La2YAlO6 (R-3, No. 148) by DFT-r2SCAN => hole eff. mass (directional harmonic avg.) 1.459 mₑ
PbZrPI (R3m) by DFT-HSE06 (remark: doubtful: it includes the strain energy of another functional's geometry) => ΔEf -0.6 eV/atom
ordered FeNi2In0.75Ga0.25 (Pm-3m, No. 221) by DFT-r2SCAN => V/N 13 A^3/atom
Li6H2ClF3 (Cm, No. 8) by DFT-HSE06 => elastic-constant Debye temperature TD 525.5 K